When Al$_{2}$Bi$_{2}$Cs$_{2}$O$_{7}$ (P$\bar{3}$m1) is calculated with a calculation of effective masses (r2SCAN on HSE06's structure, without spin-orbit coupling) (remark: or more), the hole mass in the heaviest direction is 50 mₑ. When AlAgCs$_{2}$I$_{6}$ (Fm$\bar{3}$m) is calculated with r2SCAN+rVV10, the hole mass in the heaviest direction is 1.22 mₑ, the holes' distance to the next band at their edge is 0.00 eV, the electrons' least distance to the next band, among the states near their edge is 3.95 eV and the holes' least distance to the next band, among the states near their edge is 0.00 eV.